Computed values

* Mg6TiO8 (Fm-3m), Ga substituting for Mg, 16.7% Ga: SCAN+rVV10 (remark: doubtful: the run may have ended in a false, metastable or unconverged electronic or spin state) net spin moment of the cell 0.000 μB, largest spin moment on one atom 0.001 μB
* GaS (R-3m), Te substituting for Ga, 1 in 14: r2SCAN+D3(BJ) net spin moment of the cell 1 μB, largest spin moment on one atom 0.311 μB
* MgCoCrS4 (Imma), P on the S site (next to 2 Co, 1 Cr and 1 Mg), 1 in 16: GGA-PBEsol net spin moment of the cell 11 μB, largest spin moment on one atom 2.678 μB
* half-Heusler TiPtGe (F-43m), Lu on the Pt site, 1 in 8: GGA-PBEsol net spin moment of the cell 3 μB, largest spin moment on one atom 1.080 μB
* ScInAlN3 (P2/m), neutral In-site vacancy (site 2 of 2), 48-atom cell: r2SCAN+D3(BJ) (remark: doubtful) net spin moment of the cell 1.074 μB
* delafossite AgInO2 (R-3m), Cr on the In site, 1 in 7: r²SCAN net spin moment of the cell 3 μB, largest spin moment on one atom 2.611 μB
* MgY2SiO6 (R-3), neutral Si-site vacancy, 40-atom cell: TASK net spin moment of the cell 4 μB, largest spin moment on one atom 0.505 μB
* wolframite-type MgMoO4, Ir on the Mg site, 1 in 4: r2SCAN+D3(BJ) net spin moment of the cell 1 μB, largest spin moment on one atom 0.225 μB
* Cd2HgZn3S6 (P3m1), Cu on the Zn site (site 1 of 3), 1 in 12: GGA-PBEsol (remark: doubtful: the moment doesn't fit the electron count, so bands are partly filled on this k-mesh) net spin moment of the cell 0.552 μB, largest spin moment on one atom 0.172 μB
* GeS2O8 (C2/m), N on the O site (site 2 of 3), 1 in 24: rVV10 net spin moment of the cell 1 μB, largest spin moment on one atom 0.496 μB
* CsNbP2O8 (C2/m), neutral Cu interstitial defect, 36-atom cell: PBEsol+U (remark: doubtful) net spin moment of the cell 0.005 μB, largest spin moment on one atom 0.005 μB
* V2O3F3 (P1), W substituting for V (site 1 of 4), 1 in 12: SOGGA net spin moment of the cell 7.001 μB, largest spin moment on one atom 0.941 μB
* Ca2NH (Fd-3m), neutral N-site vacancy, 32-atom cell: r²SCAN net spin moment of the cell 1 μB, largest spin moment on one atom 0.031 μB
* CsFeF4 (P4/nmm), Ba on the Cs site (site 2 of 2), 1 in 4: GGA-PBEsol (remark: not the ground state) net spin moment of the cell 19 μB, largest spin moment on one atom 4.063 μB
* AgCuF6 (R-3), Au substituting for Cu, 1 in 4: M11 net spin moment of the cell 2 μB, largest spin moment on one atom 1.353 μB
* AgNi2IO6 (R3), neutral Ni-on-Ag antisite, 40-atom cell: r²SCAN (remark: doubtful) net spin moment of the cell 11 μB, largest spin moment on one atom 1.543 μB
* Sr3MoO6 (R-3), neutral O vacancy (site 1 of 2), 40-atom cell: GGA-PBEsol net spin moment of the cell 2 μB
* CsInF3 (R-3), neutral F-site vacancy, 30-atom cell: r²SCAN net spin moment of the cell 1 μB, largest spin moment on one atom 0.142 μB
* AgCd2InS4 (I-42m), Ti substituting for In, 1 in 5: r²SCAN net spin moment of the cell 0.999 μB, largest spin moment on one atom 0.809 μB
* Ag3NO3Se (R3c), Sn substituting for Se, 1 in 4: GGA-PBEsol (remark: doubtful: the moment doesn't fit the electron count, so bands are partly filled on this k-mesh) net spin moment of the cell 0.707 μB, largest spin moment on one atom 0.079 μB
* SrY2O4 (I41/amd), Na on the Sr site, 1 in 4: GGA-PBEsol net spin moment of the cell 0.959 μB, largest spin moment on one atom 0.094 μB
* Ga5AlP3As3 (P3m1), neutral As-site vacancy (site 1 of 3), 36-atom cell: EV93 (remark: doubtful) net spin moment of the cell 0.971 μB
* Ag2W2O7 (P-1), Co substituting for Ag (site 1 of 2), 1 in 8: GGA-PBEsol net spin moment of the cell 2.074 μB, largest spin moment on one atom 2.004 μB
* Nb2MoVS8 (Pmm2), neutral Nb-site vacancy (site 2 of 2), 24-atom cell: HSEsol net spin moment of the cell 0.950 μB, largest spin moment on one atom 1.120 μB